hydroxylated monoclinic HfO2(-111), with 2.3 terminal OH and 2.3 bridging OH per nm², reaction HfCp(NMe2)3 → Hf(C5H5)(NMe2)2* + NMe2* (HfCp(NMe2)3 = (cyclopentadienyl)tris(dimethylamido)hafnium), 1.31 nm² cell, gas at 10 Pa
functional: transition-state theory on optB88-vdW//r²SCAN+rVV10
remark: r2SCAN+rVV10 missed its lab check on sticking probabilities; with estimated vibrations
log10 of the surface reaction rate constant relative to the adsorbed state, k in s⁻¹, T = 250 °C: 9.7